First-principles data

According to r2SCAN+rVV10, Bi4Y3La (#65) has a NN Y–Bi separation of 3.13 Å and a NN La–Bi separation of 3.24 Å.
At the DFT (r2SCAN) level, Ca5LaPt6 (Cmmm) shows a NN Ca–Pt separation of 3.00 Å and a NN La–Pt separation of 3.02 Å.